- tetragonal SrTiO3 (I4/mcm), Zn on Ti's site, charge -1, spin 1/2, about C1 symmetry, nucleus: Sr with 12 O at 2.51 to 2.97 Å, 2.51 Å from the atom with the most spin: HSE06 (remark: this charge is never the stable one; some of the distortion may be the host's own; the isotropic part lacks core polarization) isotropic ⁸⁷Sr hyperfine coupling constant 4.83 MHz, b(⁸⁷Sr) (hyperfine convention A∥ = a + 2b) -0.35 MHz